DFT results

* Sn2Au5Sb2 (space group C2/m), neutral tin-site vacancy (VSn), 27-atom supercell: HSE06 density of electronic states g(E) within roughly 0.4 eV on either side of the Fermi level 0.334 states/eV per atom
* ZnNiMg4 (space group Fmmm), substitutional cadmium impurity at the magnesium site (CdMg) (site 2 of 2), 1/16 substitution: optB88-vdW density of electronic states g(E) within roughly 0.4 eV on either side of the Fermi level 0.407 states/eV per atom
* Pt3Co (space group P-6m2): LDA density of electronic states g(E) within roughly 0.4 eV on either side of the Fermi level 1.227 states/eV per atom, near-E_F spin polarization -39.52 %, largest atomic spin magnetic moment 1.971 μ_B [experiment: Pt3Co (Cu3Au type, Pm-3m): ordered moment 1.64 μB (for Co, atomically ordered)]
* La2Ti13Se12 (space group C2/m), far pair: optB88-vdW density of electronic states g(E) within roughly 0.4 eV on either side of the Fermi level 0.780 states/eV per atom
* AlPt5Si (space group P4/mmm), neutral platinum-on-aluminum antisite (PtAl), 28-atom supercell: PBEsol density of electronic states g(E) within roughly 0.4 eV on either side of the Fermi level 0.579 states/eV per atom
* GaY3N (space group R-3m), substitutional aluminum impurity at the gallium site (AlGa), 1/7 substitution: LDA density of electronic states g(E) within roughly 0.4 eV on either side of the Fermi level 0.370 states/eV per atom
* FeIr4ZnGa2 (space group P4/mmm), neutral N interstitial, 32-atom cell: PBEsol density of electronic states g(E) within roughly 0.4 eV on either side of the Fermi level 0.468 states/eV per atom, near-E_F spin polarization -22.00 %, M_tot per cell 15.55 μ_B, largest atomic spin magnetic moment 3.139 μ_B
* InAg5 (space group R32), substitutional cadmium impurity at the indium site (CdIn), 1/4 substitution: r2SCAN density of electronic states g(E) within roughly 0.4 eV on either side of the Fermi level 0.248 states/eV per atom